According to DFT (r2SCAN), interstitial C at the coincidence interface of Si-terminated CoSi2(111) with Si-terminated 3C-SiC(111) (one solute atom per 1.10 nm², matched at 9:13 surface cells, rotated by 13.9°, SiC strained by 1.5% and 1.5%) (remark: this method missed its lab check; an idealized interface, with no sites tried inside the SiC) has an effect of solute on work of separation, per solute atom, Rice-Wang (positive = cohesion-enhancing, negative = embrittling), CoSi2-side fracture surface carrying the solute of 1.20 eV and a change in work of separation per unit area, solute on the CoSi2 fracture surface of 0.17 J/m^2. At the RPBE level, the Σ5 (310)[001] symmetric tilt coincidence-site-lattice boundary in CsCl-type RuAl with Ag occupying the Al site (solute concentration at the boundary of 1 atom/0.84 nm²) (remark: not checked against measurements) shows a Δ(2γ_int) per solute atom in the Rice-Wang model, solute at its most stable site on either fracture surface (negative = embrittling) of -0.28 eV.